Task: estimate the r²SCAN on HSE06 geometries result for a C interstitial defect in quartz (silicon(IV) oxide) in P3221, #154 (charge -1, spin 1/2, about C1 symmetry, nucleus: O with 2 Si at 1.60 to 1.63 Å, 2.83 Å from the atom with the most spin) (remark: in a test radical the isotropic part was over 25% off the all-electron value).
Answer: isotropic ¹⁷O hyperfine coupling a -12.0 MHz and axial ¹⁷O hyperfine coupling b (A∥ = a + 2b) -2.22 MHz

Task: estimate the DD-PBE0 on HSE06 geometries result for a H interstitial defect paired with a H interstitial defect in monoclinic hafnium(IV) oxide in P21/c, #14 (charge +1, spin 1/2, about C1 symmetry, nucleus: O with 4 Hf at 2.12 to 2.28 Å, 2.13 Å from the atom with the most spin) (remark: this charge is never the stable one).
Answer: isotropic ¹⁷O hyperfine coupling a -1.82 MHz, axial ¹⁷O hyperfine coupling b (A∥ = a + 2b) -6.90 MHz, quadrupole coupling eQVzz/h of ¹⁷O -0.40 MHz and net spin on the atom (in its Voronoi cell) 0.085 electrons